Calculated properties

Task: estimate the scalar-relativistic MP2 result for an isolated neutral Co–Ag atom pair (spin-polarized (unrestricted), lowest state found) (remark: less sure, as one determinant describes the pair poorly; unlike r2SCAN's).
Answer: net number of unpaired spins (1.1 Å apart) 2 and net number of unpaired spins (1.3 Å apart) 0.00

Task: estimate the scalar-relativistic r²SCAN result for an isolated neutral Si–I atom pair (spin-polarized (unrestricted), lowest state found).
Answer: net number of unpaired spins (0.6 Å apart) 1, net number of unpaired spins (0.7 Å apart) 1, net number of unpaired spins (0.8 Å apart) 1, net number of unpaired spins (0.9 Å apart) 1, net number of unpaired spins (1 Å apart) 1 and net number of unpaired spins (1.1 Å apart) 1

Task: estimate the scalar-relativistic Hartree-Fock result for an isolated pair of neutral P and Sr atoms (lowest electronic state found, spin-unrestricted) (remark: unlike r2SCAN's).
Answer: net number of unpaired spins (0.6 Å apart) 3 and net number of unpaired spins (0.9 Å apart) 3

Q: What does scalar-relativistic CCSD(T) give for an isolated pair of neutral Kr and Tc atoms (lowest electronic state found, spin-unrestricted) (remark: unlike r2SCAN's)?
A: The net number of unpaired spins (1 Å apart) is 1 and the net number of unpaired spins (1.3 Å apart) is 1.

Q: What does scalar-relativistic r²SCAN give for an isolated pair of neutral Be and Cr atoms (lowest electronic state found, spin-unrestricted) (remark: spin-contaminated, so the true ground state's may differ)?
A: The net number of unpaired spins (1.1 Å apart) is 2, the net number of unpaired spins (1.3 Å apart) is 4, the net number of unpaired spins (1.4 Å apart) is 4, the net number of unpaired spins (1.5 Å apart) is 4 and the net number of unpaired spins (1.6 Å apart) is 4.

Q: What does scalar-relativistic r²SCAN give for an isolated neutral Kr–Xe atom pair (spin-polarized (unrestricted), lowest state found)?
A: The net number of unpaired spins (0.7 Å apart) is 2, the net number of unpaired spins (0.8 Å apart) is 2, the net number of unpaired spins (0.9 Å apart) is 2, the net number of unpaired spins (1 Å apart) is 2, the net number of unpaired spins (1.1 Å apart) is 2 and the net number of unpaired spins (1.2 Å apart) is 2.

Task: estimate the scalar-relativistic MP2 result for an isolated pair of neutral Nb and Ir atoms (lowest electronic state found, spin-unrestricted) (remark: less sure, as one determinant describes the pair poorly; unlike r2SCAN's).
Answer: net number of unpaired spins (2 Å apart) 0.00

Q: What does scalar-relativistic ωB97M-V give for an isolated neutral Li–Hg atom pair (spin-polarized (unrestricted), lowest state found) (remark: unlike r2SCAN's)?
A: The net number of unpaired spins (0.3 Å apart) is 1.

Task: estimate the scalar-relativistic r²SCAN result for an isolated neutral O–Ru atom pair (spin-polarized (unrestricted), lowest state found).
Answer: net number of unpaired spins (1 Å apart) 0.00, net number of unpaired spins (1.1 Å apart) 0.00, net number of unpaired spins (1.2 Å apart) 0.00, net number of unpaired spins (1.3 Å apart) 2, net number of unpaired spins (1.4 Å apart) 2 and net number of unpaired spins (1.5 Å apart) 4

Q: What does scalar-relativistic ωB97M-V give for an isolated neutral K–Rb atom pair (spin-polarized (unrestricted), lowest state found) (remark: unlike r2SCAN's)?
A: The net number of unpaired spins (0.4 Å apart) is 0.00 and the net number of unpaired spins (1.1 Å apart) is 2.

Task: estimate the scalar-relativistic r²SCAN result for an isolated pair of neutral O and Y atoms (lowest electronic state found, spin-unrestricted).
Answer: net number of unpaired spins (0.45 Å apart) 3, net number of unpaired spins (0.5 Å apart) 3, net number of unpaired spins (0.6 Å apart) 3, net number of unpaired spins (0.7 Å apart) 1, net number of unpaired spins (0.8 Å apart) 1 and net number of unpaired spins (0.9 Å apart) 1

Task: estimate the scalar-relativistic MP2 result for an isolated pair of neutral Rb and I atoms (lowest electronic state found, spin-unrestricted) (remark: unlike r2SCAN's).
Answer: net number of unpaired spins (1.4 Å apart) 0.00

Q: What does scalar-relativistic CCSD(T) give for an isolated pair of neutral He and Zr atoms (lowest electronic state found, spin-unrestricted) (remark: unlike r2SCAN's)?
A: The net number of unpaired spins (0.1 Å apart) is 4, the net number of unpaired spins (0.2 Å apart) is 4, the net number of unpaired spins (0.25 Å apart) is 4, the net number of unpaired spins (0.5 Å apart) is 2, the net number of unpaired spins (0.6 Å apart) is 2 and the net number of unpaired spins (1.1 Å apart) is 2.

Q: What does scalar-relativistic ωB97M-V give for an isolated neutral Cs–Bi atom pair (spin-polarized (unrestricted), lowest state found) (remark: unlike r2SCAN's)?
A: The net number of unpaired spins (0.7 Å apart) is 4.

Q: What does scalar-relativistic r²SCAN give for an isolated neutral Ag–Hg atom pair (spin-polarized (unrestricted), lowest state found) (remark: spin-contaminated, so the true ground state's may differ)?
A: The net number of unpaired spins (0.5 Å apart) is 1.

Q: What does scalar-relativistic ωB97M-V give for an isolated neutral Sr–Cs atom pair (spin-polarized (unrestricted), lowest state found) (remark: unlike r2SCAN's)?
A: The net number of unpaired spins (1.5 Å apart) is 1.